Simulation summary

removal of the CH3C(CH)CHC(CH2)CH3 ligand from adsorbed Ru(CH3C(CH)CHC(CH2)CH3) on Ru(10-15) to form Ru* + CH3C(CH)CHC(CH2)CH3* | rev-vdW-DF2 (remark: this method puts whole depositions too far uphill) | reaction energy relative to isolated adsorbed species, without coadsorbate interactions: 0.56 eV
the reaction CH3OH* → CH2OH* + H* on Al/Sc-terminated Al3Sc(111) | RPBE//rev-vdW-DF2 (remark: not checked against measurements) | reaction energy relative to isolated adsorbed species, without coadsorbate interactions: 0.38 eV
the reaction Al(N(CH3)2)2Cl* → Al(N(CH3)2)2* + Cl* on Al/Ni-terminated NiAl(110) | RPBE//rev-vdW-DF2 (remark: this method puts whole depositions too far uphill) | reaction energy relative to isolated adsorbed species, without coadsorbate interactions: 0.77 eV
surface reaction CH3CHCH2N(CH3)CH3_ads → CH3CHCHN(CH3)CH3_ads + H_ads on NiSi(111), Ni/Si termination | RPBE//rev-vdW-DF2 (remark: not checked against measurements) | reaction energy relative to isolated adsorbed species, without coadsorbate interactions: 0.07 eV
bare Mo(110) slab, reaction PhCOOH → C7H5O2* + H* (by O-H scission; PhCOOH = benzoic acid), surface cell area 1.12 nm² | r2SCAN+rVV10 (remark: not checked against measurements) | reaction energy before product desorption, relative to the separated reactants: -5.19 eV
(2×1)-reconstructed Si(100) carrying one H on every dimer atom, etch step (*Ge)2(*SiH)SiH + F2(g) → (*Ge)(*SiH)SiHF + *GeF (F2 breaking the Si-Ge back bond; Ge in place of two of the site's Si neighbours), 1.18 nm² supercell | HSE06-D3(BJ)//r2SCAN+rVV10 (remark: not checked against measurements) | reaction energy from the separated reactants to the product: -6.03 eV
surface decomposition of CH3CHC* to CH2CHC* + H* on the Si termination of tetragonal-phase MoSi2(112) | optB88-vdW//rev-vdW-DF2 (remark: not checked against measurements; the surface itself rearranges) | reaction energy relative to isolated adsorbed species, without coadsorbate interactions: -0.50 eV
OH-terminated amorphous HfO2 (6.7 OH nm⁻²), reaction [C4H9S]* + HfCp2Me2 → Me* + [C4H9S]Hf(C5H5)2Me (HfCp2Me2 = bis(cyclopentadienyl)dimethylhafnium) at a full inhibitor layer of butanethiol (bound by BuSH + OH* → C4H9S* + H2O; 3.3 per nm²), less one molecule per cell,, surface cell area 1.19 nm² | rev-vdW-DF2//r2SCAN+rVV10 (remark: not checked against measurements; one patch of a glass that a learned potential made) | reaction energy before product desorption, relative to the separated reactants: 0.45 eV | ΔEr for non-interacting reactants going to non-interacting products: 1.36 eV
*CH3O → *CH3 + *O on C54-TiSi2(111) (Si-terminated) | rev-vdW-DF2 (remark: not checked against measurements) | reaction energy relative to isolated adsorbed species, without coadsorbate interactions: -0.94 eV
reaction Rh(C2H4)(Cp)* → Rh(Cp)* + C2H4* on Rh(111) | rev-vdW-DF2 (remark: this method puts whole depositions too far uphill) | reaction energy relative to isolated adsorbed species, without coadsorbate interactions: -0.08 eV
amorphous Si3N4 with 4.3 NH2 and 4.3 NH per nm², reaction C5H7O2* + H2 → Hacac + H* at a full inhibitor layer of acetylacetone (enol) (bound by Hacac + NH2* → C5H7O2* + NH3; 3.4 per nm²), 1.16 nm² cell | optB88-vdW//r2SCAN+rVV10 (remark: r2SCAN+rVV10 missed its lab check on layers' densities and losses; its edge-sharing tetrahedra may be unusually reactive; one patch of a glass that a learned potential made; the slab has a lower form) | reaction energy before product desorption, relative to the separated reactants: 0.23 eV | ΔEr for non-interacting reactants going to non-interacting products: 1.07 eV | E_des of the gaseous product: 0.84 eV
AlN(0001) with θ(NH2) = 0.75 and θ(NH3) = 0.25 per top-layer Al atom, reaction N-H* + HfCl4 → N-HfCl3* + HCl, surface cell area 1.00 nm² | rev-vdW-DF2//r2SCAN+rVV10 (remark: not checked against measurements; the polar slab has an unscreened field) | reaction energy before product desorption, relative to the separated reactants: -0.97 eV | ΔEr for non-interacting reactants going to non-interacting products: -0.55 eV | E_des of the gaseous product: 0.42 eV
reaction Al(CH3CH(CH2)CH3)2(Cp)* → Al(CH3CH(CH2)CH3)(Cp)* + CH3CH(CH2)CH3* on Al-terminated θ-CuAl2(001) | RPBE//rev-vdW-DF2 (remark: this method puts whole depositions too far uphill; a bond is so stretched that an adsorbate may be little more than its pieces) | reaction energy relative to isolated adsorbed species, without coadsorbate interactions: -0.55 eV
bare TiN(100), reaction W(CO)6 → W(CO)5* + CO*, 1.16 nm² cell | RPBE//r2SCAN+rVV10 (remark: not checked against measurements) | reaction energy before product desorption, relative to the separated reactants: 0.67 eV
reaction ScCpCl* → Sc(Cp)* + Cl* on Sc/Si-terminated ScSi(010) (axes c < a < b) | RPBE//rev-vdW-DF2 (remark: this method puts whole depositions too far uphill; the program warned about an electronic state) | reaction energy relative to isolated adsorbed species, without coadsorbate interactions: 0.68 eV
reaction Rh(CO)* → Rh* + CO* on Si-terminated MnP-type RhSi(011) (axes b < a < c) | rev-vdW-DF2 (remark: this method puts whole depositions too far uphill) | reaction energy relative to isolated adsorbed species, without coadsorbate interactions: 0.85 eV
SiCl3F_ads → SiCl2F_ads + Cl_ads on silicon-terminated NbSi2(10-12) | optB88-vdW//rev-vdW-DF2 (remark: not checked against measurements) | reaction energy relative to isolated adsorbed species, without coadsorbate interactions: -0.97 eV
hydrogen-terminated Si(001)-2×1 surface with one phosphorus atom just beneath the reaction site, reaction SiH2(g) + H* → SiH3* (insertion in a surface bond) at a surface Si atom, 2.36 nm² supercell | RPBE//r2SCAN+rVV10 (remark: not checked against measurements; a structure isn't fully relaxed) | reaction energy relative to the separated reactants: -2.41 eV
elementary step SiClN(CH3)2* → N(CH3)2* + SiCl* on CoSi(100) with mixed Co/Si termination | RPBE//rev-vdW-DF2 (remark: not checked against measurements) | reaction energy relative to isolated adsorbed species, without coadsorbate interactions: 0.18 eV
SiN(CH3)2* + H* → HN(CH3)2* + Si* on CoSi2 (111), Si-terminated surface | optB88-vdW//rev-vdW-DF2 (remark: not checked against measurements) | reaction energy relative to isolated adsorbed species, without coadsorbate interactions: 0.05 eV
removal of the CH3NC(CH3)NCH2 ligand from adsorbed Ir(CH3NC(CH3)NCH2) on Ir(111) to form Ir* + CH3NC(CH3)NCH2* | optB88-vdW//rev-vdW-DF2 (remark: this method puts whole depositions too far uphill) | reaction energy relative to isolated adsorbed species, without coadsorbate interactions: 0.15 eV
surface reaction SiH(CH3)2_ads → SiHCH3_ads + CH3_ads over Cu(111) | RPBE//rev-vdW-DF2 (remark: not checked against measurements) | reaction energy relative to isolated adsorbed species, without coadsorbate interactions: 1.05 eV
methylated amorphous SiO2 with 2.8 Si-CH3/nm² and 1.4 OH/nm² (model of SiOCH), reaction Ru(tmm)(CO)3 → Ru(tmm)(CO)2* + CO (Ru(tmm)(CO)3 = tricarbonyl(trimethylenemethane)ruthenium) at a full inhibitor layer of acetic acid (bound by AcOH + OH* → C2H3O2* + H2O; 0.7 per nm²), surface cell area 1.45 nm² | optB88-vdW//r2SCAN+rVV10 (remark: not checked against measurements; one patch of a glass that a learned potential made; the slab may have a lower form) | reaction energy before product desorption, relative to the separated reactants: 0.70 eV | ΔEr for non-interacting reactants going to non-interacting products: 0.90 eV
elementary step Ta(CH3O)3* + * → Ta(CH3O)2* + CH3O* on Al-terminated Al3Ta(110) | optB88-vdW//rev-vdW-DF2 (remark: this method puts whole depositions too far uphill) | reaction energy relative to isolated adsorbed species, without coadsorbate interactions: 0.38 eV
reaction Ni(Cp)* → Ni* + (Cp)* on Ni-terminated δ-Ni2Si(100) (axes b < a < c) | rev-vdW-DF2 (remark: this method puts whole depositions too far uphill) | reaction energy relative to isolated adsorbed species, without coadsorbate interactions: 0.34 eV
reaction Mo(N(CH3)2)(NH)* → Mo(N(CH3)2)N* + H* on Mo/N-terminated β-Mo2N(001) | rev-vdW-DF2 (remark: this method puts whole depositions too far uphill) | reaction energy relative to isolated adsorbed species, without coadsorbate interactions: 0.17 eV
the reaction AlHF* → AlF* + H* on W(110) | RPBE//rev-vdW-DF2 (remark: this method puts whole depositions too far uphill) | reaction energy relative to isolated adsorbed species, without coadsorbate interactions: -0.16 eV
OH-terminated amorphous Al2O3 (7.2 OH nm⁻²), reaction EtSH → SEt* + H* (by S-H scission; EtSH = ethanethiol), surface cell area 1.11 nm² | rev-vdW-DF2//r2SCAN+rVV10 (remark: not checked against measurements; one patch of a glass that a learned potential made; the slab has a lower form) | reaction energy before product desorption, relative to the separated reactants: -0.18 eV
the reaction C2H4* → CH2CH* + H* on Al/Rh-terminated RhAl(110) | r2SCAN+rVV10//rev-vdW-DF2 (remark: not checked against measurements) | reaction energy relative to isolated adsorbed species, without coadsorbate interactions: 0.22 eV
the reaction SiH2Cl2* → SiH2Cl* + Cl* on Si-terminated Mo3Si(110) | RPBE//rev-vdW-DF2 (remark: not checked against measurements) | reaction energy relative to isolated adsorbed species, without coadsorbate interactions: 0.17 eV
model native oxide of Mo: a-MoO3, 4.1 OH nm⁻², reaction O-[C3H9Si]* + MoO2Cl2 → O-MoOCl2(O[C3H9Si])* at a full inhibitor layer of (dimethylamino)trimethylsilane (bound by SiMe3(NMe2) + H* → SiC3H9* + C2H7N; 2.7 per nm²), surface cell area 1.46 nm² | ωB97M-V//r2SCAN+rVV10 (remark: not checked against measurements; one patch of a glass that a learned potential made) | reaction energy before product desorption, relative to the separated reactants: -0.29 eV
adsorbate-free GaAs(001)-β2(2×4), reaction GaCl3(g) → GaCl2* + Cl* (dissociative adsorption; GaCl2 goes to the Ga atom and Cl to the As atom) at a threefold atom at the trench's edge and the dimer atom that it bears (bare Ga and bare As), 2.55 nm² supercell | ωB97M-V//r2SCAN+rVV10 (remark: not checked against measurements; one fragment hasn't reached its own site; other bonds change too) | reaction energy relative to the separated reactants: 0.22 eV